{"formula": "cubic ordered InSe0.25S0.75", "sg": "Pm-3m", "xc": "DFT-LDA", "remark": "doubtful: it includes the strain energy of another functional's geometry", "energy of mixing from InSe and InS in the Fm-3m structure [meV/atom]": 8.163}